compound  symmetry  system  functional  remark  surface formation energy [J/m^2]
(11-20) B2NP surface  R3m  thickness t = 5.8 Å  vdW-DF-cx  doubtful: it includes the strain energy of another functional's geometry  0.5
(1 0 0) Pb5S2Se3 surface  I4/mmm  thickness t = 6.4 Å  MACE-MPA-0 (machine-learned potential)  -  0.4
ZrNi4As2  P42/mnm  (001) surface, 5.6 Å film  DFT-PBEsol  -  1.9
(1 0 0) VNb2N3 surface  Pmn21  thickness t = 7.3 Å  DFT-PBEsol  doubtful: it includes the strain energy of another functional's geometry  3.3
(10-10) Zn3CdMg2O6 surface  P31m  thickness t = 9.9 Å  PET-OMat-S (machine-learned potential)  -  1.1
(1 0 0) VTiO4 surface  Cmmm  thickness t = 9.7 Å  PET-OMat-S (machine-learned potential)  -  0.7
fluorite-type PtAl2  Fm-3m  (110) surface, 12.5 Å film  DFT-r2SCAN  -  1.5
(11-20) GaIn4As2Sb3 surface  R3m  thickness t = 4.4 Å  DFT-PBE  doubtful: it includes the strain energy of another functional's geometry  0.3